First-principles data

In4Al3As6Sb (space group Cm, no. 8), neutral As vacancy (site 2 of 6), 42-atom host supercell by DFT (PBEsol) (remark: doubtful) => total spin magnetic moment of the cell 0.293 μ_B, max. atomic spin moment m_s 0.022 μ_B
Cd2Zn3S2Se3 (space group Imm2), (100) surface, 4.0 Å film by hybrid DFT (HSE06) => mean NN distance 2.378 Å, separation of the film's two opposite outermost atomic planes 3.085 Å, smallest interatomic separation 2.247 Å
Mg2GaAl2 (space group P2/m), (001) surface, 20.7 Å film by DFT (LDA) => density of electronic states g(E) within roughly 0.2 eV on either side of the Fermi level 0.436 states/eV per atom
ordered Bi2Se1.25S0.25Te1.5 (space group Pm, no. 6) by rev-vdW-DF2 => mixing energy relative to Bi4Se3Te3 and Bi4S3Te3 in the R3m structure -0.246 meV atom⁻¹
ScBiO4 (space group P2/c, no. 13), (001) surface plane, 8.0 Å slab by HISS => calculated direct gap E_g,dir 2.940 eV
Pd3AgCu2 (space group P4/mmm, no. 123), neutral Ag on the Cu site, 24-atom host supercell by DFT (r2SCAN) => avg. 1NN radial relaxation around the defect (+ outward, − inward) 0.084 Å, maximum atomic displacement in the host lattice 0.095 Å
MgHg3SeTe3 (space group Pmm2) by hybrid DFT (HSE06) => electron effective mass m* 0.06 m₀
Au3Al2 (space group R-3m, no. 166), neutral Au interstitial, 35-atom host supercell by hybrid DFT (HSE06) => density of electronic states g(E) within roughly 0.4 eV on either side of the Fermi level 0.270 states/eV per atom
ordered In0.6Ga0.4P0.8Sb0.2 (space group R3m, no. 160), (11-20) surface plane, 4.1 Å slab by hybrid DFT (HSE06) => calculated band gap 2.30 eV
MgIn2O4 (space group Imma), Ag substituting for Mg, 1 in 4 by MACE-MPA-0 (machine-learned potential) => ΔE_sub 5.86 eV
gallium monoxide (space group P41212, no. 92), (001) surface plane, 9.0 Å slab by DFT (r2SCAN) => work function φ 5.36 eV
L12 VPt3, substitutional Ag impurity at the Pt site, on 1 of 24 sublattice sites by PET-OMat-S (machine-learned potential) => ΔE_sub 1.16 eV
A15 niobium-germanium, substitutional Mg impurity at the Nb site, doped with 4.17% magnesium by r²SCAN+D3(BJ) => density of electronic states g(E) within roughly 0.4 eV on either side of the Fermi level 0.853 states/eV per atom
chromium(III) oxychloride (space group Pmmn, no. 59), two-dimensional (2D) nanosheet, 2 ML by DFT (r2SCAN) => valence band maximum below the vacuum level 6.44 eV
Pb4GeTe5 (space group I4, no. 79), (110) surface plane, 21.3 Å slab by HSEsol => valence band maximum below the vacuum level 4.76 eV
ordered Ga0.6Al0.4P0.6Sb0.4 (space group R3m, no. 160) by DFT (r2SCAN) => density of electronic states g(E) within roughly 0.4 eV on either side of the Fermi level 0.031 states/eV per atom
AuSnSb (space group Pbca, no. 61), (001) surface plane, 19.7 Å slab by PET-OMAD-S (machine-learned potential) => surface energy γ 0.58 J m-2
Sc3Co2Pd (space group P4/mmm, no. 123), (110) surface plane, 8.9 Å slab by r²SCAN+rVV10 => magnetic moment 0.15 Bohr magnetons per atom
ordered Cs0.5Rb0.5Te0.5Se0.5 (space group P3m1, no. 156), neutral Se on the Te site, relative to the pure elements, supercell of 36 atoms by hybrid DFT (HSE06) (remark: doubtful: it includes the strain energy of another functional's geometry) => ΔE_f -0.19 eV
Bi5S7 (space group C2/m, no. 12), neutral S vacancy (site 3 of 4), supercell size: 36 atoms, chemical potential limit: S-rich by DFT (LDA) (remark: doubtful: it includes the strain energy of another functional's geometry) => ΔE_f 1.30 eV
Ca2FeO3Br (space group P4/nmm) by HISS (remark: not the ground state) => max. atomic spin moment m_s 4.090 μ_B
La6InSn2 (space group P-62m) by r²SCAN+D3(BJ)-ATM => volume per atom 33.4 Å³ per atom
ordered Mg0.5Zn2.5Hf2 (space group P4/mmm, no. 123) by PET-MAD-S 1.6 (machine-learned potential) (remark: doubtful: it relaxed to a cell whose proportions differ from the given one's by over 8%) => C44 64.44 GPa, ν (Hill average) 0.356, polycrystalline longitudinal sound velocity 3.715 km/s, speed of sound (shear waves, polycrystal) 1.754 km/s, Debye temperature from elastic constants 226.1 K
cuprous oxide (space group Pn-3m, no. 224), substitutional Mo impurity at the Cu site, on 1 of 32 sublattice sites by DFT (PBEsol) => ΔE_sub 2.34 eV